Formula, Symmetry, System, Functional, Substitutional energy [eV]
AgInSe2, R-3m, "Ni atom occupying an Ag lattice site, 1/7 substitution", PET-OMat-S (machine-learned potential), 0.60
A15 Nb3Al, Pm-3n, "Zn substituting for Nb, 1 in 24", PBEsol, 0.00